DFT results

AgAuCd2Bi2 (R3m), +1% biaxial strain in the (0001) plane, other dimensions held; DFT (PBE); mean distance to the closest neighbouring atom 2.965 Å; shortest Au nearest-neighbour distance 2.959 Å; maximum distance from Au to its first-shell neighbors 2.979 Å
rubidium scandium niobium oxide (RbScNb₂O₆) (I-42m), fixed RbScRu₂O₆ cell; DFT (PBEsol); mean distance to the closest neighbouring atom 2.043 Å; ⟨d⟩ from the Nb site to its 6 NNs 1.989 Å
MgCdSe2 (R3m), on the lattice of MgZnSe2; DFT (PBE); mean distance to the closest neighbouring atom 2.519 Å; ⟨d⟩ from the Cd site to its 4 NNs 2.577 Å
lead tin oxide (PbSn₃O₄), freestanding sheet, uniaxially strained by +2.4% along a shortest lattice vector, transverse dimensions unchanged; DFT (PBEsol); mean distance to the closest neighbouring atom 2.199 Å; z_max − z_min of the atomic positions 2.372 Å; shortest Sn nearest-neighbour distance 2.152 Å; maximum distance from Sn to its first-shell neighbors 2.301 Å
VReS4, sheet, -2% biaxial strain in its plane; DFT (r2SCAN); mean distance to the closest neighbouring atom 2.331 Å; z_max − z_min of the atomic positions 3.078 Å; shortest V nearest-neighbour distance 2.322 Å; maximum distance from V to its first-shell neighbors 2.331 Å
niobium oxide (Nb₂O₅) (Cmcm), fixed V₂O₅ cell; PBE+D3(BJ); mean distance to the closest neighbouring atom 1.836 Å; ⟨d⟩ from the Nb site to its 5 NNs 1.966 Å
potassium yttrium hafnium selenide (KYHf₂Se₆) (Amm2), fixed KYHf₂S₆ cell; DFT (PBEsol); mean distance to the closest neighbouring atom 2.597 Å; mean radius of the first coordination shell around the selenium site 2.647 Å
ordered Ge₀.₅Si₀.₅O₂ (Cc), (001) in-plane biaxial strain of +1.6%, no out-of-plane cell relaxation; DFT (PBE) (remark: doubtful); mean distance to the closest neighbouring atom 1.664 Å; shortest O nearest-neighbour distance 1.637 Å; maximum distance from O to its first-shell neighbors 1.773 Å
Li2AuSn (F-43m), on the lattice of Li2AuGe; DFT (PBEsol); mean distance to the closest neighbouring atom 2.661 Å; ⟨d⟩ from the Sn site to its 8 NNs 2.661 Å
ordered Hf₀.₅Zr₀.₅O₂ (P-4m2), shear strain of +1.5% between the [001] and [110] directions; DFT (PBEsol); mean distance to the closest neighbouring atom 2.065 Å; shortest Zr nearest-neighbour distance 2.072 Å; maximum distance from Zr to its first-shell neighbors 2.073 Å
titanium niobium silicide (TiNbSi₄) (Amm2), fixed TiVSi₄ cell; DFT (PBEsol); mean distance to the closest neighbouring atom 2.467 Å; ⟨d⟩ from the Nb site to its 10 NNs 2.638 Å
cubic perovskite TiBaO₃, +2% strain along [001], no Poisson relaxation; DFT-LDA; mean distance to the closest neighbouring atom 2.148 Å; shortest Ba nearest-neighbour distance 2.794 Å; maximum distance from Ba to its first-shell neighbors 2.823 Å
intermetallic VMnNi₆ (Pmm2), shear strain of +1.5% between the [010] and [100] directions; DFT (PBEsol); mean distance to the closest neighbouring atom 2.448 Å; shortest Ni nearest-neighbour distance 2.443 Å; maximum distance from Ni to its first-shell neighbors 2.514 Å
In4N3Cl3, sheet; DFT-LDA; mean distance to the closest neighbouring atom 2.205 Å; z_max − z_min of the atomic positions 5.978 Å; cell length a 3.424 Å; length of lattice vector b 17.40 Å; mean radius of the first coordination shell around the indium site 2.206 Å
NiAs-type MoN, +2.25% strain along [0001], no Poisson relaxation; DFT (PBEsol); mean distance to the closest neighbouring atom 2.178 Å; shortest N nearest-neighbour distance 2.178 Å; maximum distance from N to its first-shell neighbors 2.178 Å
yttrium silver phosphide (YAg₂P₂) (I4/mmm), fixed YNi₂P₂ cell; DFT (PBEsol); mean distance to the closest neighbouring atom 2.301 Å; ⟨d⟩ from the Ag site to its 4 NNs 2.336 Å
CaZrO3 (Pm-3m), on the lattice of CaTiO3; DFT (PBE); mean distance to the closest neighbouring atom 2.102 Å; ⟨d⟩ from the Zr site to its 6 NNs 1.941 Å
molybdenum selenide (MoSe₂), freestanding sheet, fixed MoS₂ cell; DFT (PBEsol); mean distance to the closest neighbouring atom 2.495 Å; z_max − z_min of the atomic positions 3.430 Å; ⟨d⟩ from the Se site to its 3 NNs 2.495 Å
Li8HfO6 (R-3), +3% biaxial strain in the (0001) plane, other dimensions held; DFT (PBEsol); mean distance to the closest neighbouring atom 1.974 Å; shortest Li nearest-neighbour distance 1.934 Å; maximum distance from Li to its first-shell neighbors 2.674 Å
TaRu2Al (P4/mmm), +3.6% shear strain between [100] and [001]; DFT (PBE); mean distance to the closest neighbouring atom 2.639 Å; shortest Ta nearest-neighbour distance 2.667 Å; maximum distance from Ta to its first-shell neighbors 2.727 Å
Nb2CN (R-3m), +3.6% biaxial strain in the (0001) plane, other dimensions held; DFT-LDA; mean distance to the closest neighbouring atom 2.238 Å; shortest Nb nearest-neighbour distance 2.229 Å; maximum distance from Nb to its first-shell neighbors 2.269 Å
Zr₃SiO₈ (C2/m), fixed Ti₃SiO₈ cell; DFT (PBE); mean distance to the closest neighbouring atom 1.852 Å; ⟨d⟩ from the Zr site to its 6 NNs 2.024 Å
YAsSe₂Te, freestanding sheet; DFT (PBEsol); mean distance to the closest neighbouring atom 2.774 Å; z_max − z_min of the atomic positions 6.524 Å; cell length a 4.012 Å; ⟨d⟩ from the Y site to its 6 NNs 2.847 Å
ordered ZrNCl₀.₅Br₀.₅ (Pmm2), (001) in-plane biaxial strain of +1.6%, no out-of-plane cell relaxation; PBE+D3(BJ); mean distance to the closest neighbouring atom 2.336 Å; shortest N nearest-neighbour distance 2.155 Å; maximum distance from N to its first-shell neighbors 2.165 Å